We ran DFT (PBEsol) on AgAl2O4 (P21/m) and found that its calculated E_gap is 0.18 eV.
When MgIrIn (Fddd) is calculated with r2SCAN+rVV10, the magnetization M is 0.00 μB/atom.
When NiMo13S26 (R3) is calculated with HSE06+D3, the calculated E_gap is 1.11 eV.
We ran r2SCAN meta-GGA on NaTa2Si4N8 (Pnnm) and found that its magnetization M is 0.00 μB/atom.